Formula	System	Theory	Remark	Result
Si(100)-(2×1), with one H on each dimer atom	band of the antisymmetric deformation of CH3 bonded to C (2 modes per cell) at the reacting site after the step Si-H* + Si(nPr)Cl3 → Si-Si(nPr)Cl2* + HCl, 1.2 nm² cell	r2SCAN+rVV10	the product may have lower forms	intensity-weighted mean harmonic frequency 1486 1/cm; harmonic wavenumber with deuterium substituted for hydrogen 1081 1/cm
α-cristobalite SiO2(101) with 4.9 single silanols per nm²	band of the bend of OH bonded to Si (the highest in wavenumber of 3 such; one mode per cell) at the reacting site after the step O-SiH2I* + H2O → O-SiH2(OH)* + HI (earlier: SiH2I2 binds at O-H and loses I as HI), 1.6 nm² cell	rev-vdW-DF2	such values missed their lab check in r2SCAN+rVV10; the product may have lower forms	ν̃_harm 1107 1/cm
beta-Si$_3$N$_4$	C$_{Si}$-Ge$_{Si}$ associate, charge +1, C1 symmetry, local vibrational mode: the 2nd highest of 2	RPBE at r2SCAN's lattice	-	ν$_{harm}$ 1229 1/cm
hydroxylated m-HfO$_2$(-111) surface (OH coverage: 2.3 nm⁻² terminal, 2.3 nm⁻² bridging)	band of the skeletal bend at Si bonded to two C, N and O (the lower in wavenumber of 2 such; 2 modes per cell) at the reacting site after the step O-H* + SiMe2(NMe2)2 → O-SiMe2(NMe2)* + HNMe2, in-plane cell area of 1.3 nm²	DFT-PBEsol	such values missed their lab check in r2SCAN+rVV10; the product may have lower forms; less sure, as it couples to atoms that were held	intensity-weighted mean harmonic frequency 349 1/cm